K2AuAs (Cmcm) by r²SCAN -> enthalpy of formation -0.62 eV per atom
AcRu2Ga2B (P4/mmm) by r²SCAN -> enthalpy of formation -0.63 eV per atom
CsScI3 (P63/mmc) by r2SCAN+rVV10 -> enthalpy of formation -1.54 eV per atom
tin disulfide (SnS2) (Fd-3m) by r2SCAN+rVV10 -> enthalpy of formation -0.52 eV per atom [experiment: SnS2 (P-3m1): formation enthalpy -40 kcal/mol, or -0.578 eV/atom (298 K)]